1. zinc blende CdTe: HSE06 (partly with r²SCAN force constants) + 3- and 4-phonon and isotope scattering (remark: not checked against measurements) ⟨τph⁻¹⟩ (0.5 THz, 300 K) 5.5 ns⁻¹, ⟨τph⁻¹⟩ (1 THz, 300 K) 61 ns⁻¹, ⟨τph⁻¹⟩ (1.5 THz, 300 K) 120 ns⁻¹